With rev-vdW-DF2, we obtain for MoTaS<sub>2</sub>Se<sub>2</sub> (No. 156) a density of electronic states g(E) within roughly 0.4 eV on either side of the Fermi level of 0.357 states/eV per atom.

Calculations on a freestanding sheet of W<sub>3</sub>S<sub>4</sub>Se<sub>2</sub> (No. 8) (1 layer) with PBE+D3(BJ) (remark: doubtful) yield a VBM depth below vacuum of 5.73 eV.

Calculations on the (11-20) facet of Ru-Ir compound RuIr (No. 166) (8.1 Å film) with GGA-PBE (remark: doubtful: it includes the strain energy of another functional's geometry) yield a surface energy σ of 3.00 J m⁻².

With MACE-MPA-0 (machine-learned potential), we obtain for titanium gallium antimonide (TiGaSb) (No. 43) a K<sub>0</sub> of 88 GPa.

Calculations on Al4N3As (Amm2) with HSE03 yield a theoretical energy band gap of 0.00 eV.

With GGA-PBE, we obtain for the γ-LiAlO<sub>2</sub> (001) surface (14.1 Å film) a VBM depth below vacuum of 6.30 eV.

Calculations on a neutral P interstitial (P<sub>i</sub>) in InAlPAs (No. 160) (under -1.5% of biaxial strain in the (0001) plane (on the ordered crystal's own axes), 28-atom cell, from the pure elements) with vdW-DF-cx (remark: doubtful: it includes the strain energy of another functional's geometry) yield a ΔE<sub>f</sub> of 2.61 eV.

With GGA-PBEsol, we obtain for the (100) facet of calcium magnesium hydride (CaMgH<sub>4</sub>) (No. 11) (11.5 Å film) (remark: doubtful: it includes the strain energy of another functional's geometry) a surface energy σ of 0.89 J m⁻².

Calculations on a neutral missing P atom (V<sub>P</sub>) in In<sub>3</sub>GaPSb<sub>3</sub> (No. 38) (32-atom cell, from the pure elements) with GGA-PBEsol yield a ΔE<sub>f</sub> of 2.04 eV.

Calculations on a neutral missing Zn atom (V<sub>Zn</sub>) in barium magnesium zinc silicide (BaMg<sub>2</sub>Zn<sub>2</sub>Si<sub>3</sub>) (No. 115) (32-atom cell) with r²SCAN yield a density of electronic states g(E) within roughly 0.4 eV on either side of the Fermi level of 0.215 states/eV per atom.

With r²SCAN, we obtain for Ga substituting for Zn (site 2 of 4) in Mg2Zn4S3Se3 (P3m1) (1 in 12) a ΔE<sub>sub</sub> of 1.54 eV.

Calculations on a neutral Ta-on-Lu antisite defect (Ta<sub>Lu</sub>) (site 1 of 2) in lutetium tantalum niobium oxide (Lu<sub>2</sub>TaNbO<sub>8</sub>) (No. 3) (24-atom cell) with GGA-PBE yield a net spin magnetisation per cell of 2 Bohr magnetons.